Computed values

formula & space group & case & functional & remark & result \\
\hline
Ge & Fd-3m, cubic & hydrostatic tensile loading & RPBE & not checked against measurements & theoretical strength in hydrostatic tension at the first true-stress peak 8.27 GPa; average engineering linear strain at the stress maximum 16 % \\
AlN & P63mc & wurtzite structure, in hydrostatic tension & r2SCAN & not checked against measurements & theoretical strength in hydrostatic tension at the first true-stress peak 37.7 GPa; average engineering linear strain at the stress maximum 13.5 %; ideal strength normalized by the triaxial modulus 3B 0.059 \\
NTi & Fm-3m, cubic & hydrostatic tensile loading & RPBE & not checked against measurements; in r2SCAN an instability sets in before the peak & theoretical strength in hydrostatic tension at the first true-stress peak 44.1 GPa; average engineering linear strain at the stress maximum 16 % \\